Simulation summary

compound; symmetry; system; observed; functional; result
YInAlN3; I4mm; -; -; PET-OMat-S (machine-learned potential); E_f -0.72 eV atom⁻¹
CuInSn; Cm; -; -; DFT (PBEsol); V/N 21.2 A^3/atom
ordered Sn0.5Ge0.5Se; R-3m; +2.4% [11-20] uniaxial strain; -; DFT (PBEsol); "length of lattice vector c 19.84 Å; density 6.026 g/cm³; average nearest-neighbor distance 2.842 Å; minimum first-shell coordination distance d_min of Se 2.806 Å; distance from Se to its farthest first-shell neighbor 2.962 Å; average Poisson strain -0.727 %"
hexagonal CdTe; -; -; "CdTe (F-43m): shear modulus = 13.9 GPa (polycrystal); CdTe (phase not stated): Young's modulus = 35.9 GPa (polycrystal, 77 K, hot-pressed Irtran)"; DFT (PBEsol); "GH 13.75 GPa; VRH-averaged elastic modulus E 37.08 GPa; C11 60.09 GPa; C12 33.76 GPa; C13 27.62 GPa"
Sb2Se3; -; sheet; -; HSE06@PBE; electron affinity χ 4.26 eV
spinel CdIn2O4; Fd-3m; -; -; RPBE; computed E_gap 1.02 eV
HfSn3S2Se6; P3m1; -; -; PBE+D3(BJ); lowest Γ-point phonon frequency excluding acoustic modes (imaginary reported as negative) 18.05 cm^-1
h-BN; P63/mmc; +0.8% [11-20] uniaxial strain; -; rev-vdW-DF2; "strain energy per atom 1.427 meV atom⁻¹; applied uniaxial stress (σ > 0 for tension) 6.590 GPa"